With PET-OMAD-S (machine-learned potential), we obtain for the (11-20) surface of Zn2AsBr (space group R3m) (10.1 Å film) a surface energy of 0.22 J/m2.
Calculations on the (001) surface plane of PdF$_2$ (space group Pa$\bar{3}$, cubic) (7.9 Å film) with r²SCAN (remark: doubtful: it includes the strain energy of another functional's geometry) yield a surface energy of -0.29 J/m2.
Calculations on the (0001) surface plane of Ag$_2$In$_3$ (space group P$\bar{3}$m1, trigonal) (17.5 Å film) with r²SCAN yield a surface energy of 0.42 J/m2.
With GGA-PBE, we obtain for the (11$\bar{2}$0) surface plane of ordered MgTe$_{0.25}$Se$_{0.75}$ (space group R3m, rhombohedral) (6.5 Å film) a surface energy of 0.40 J/m2.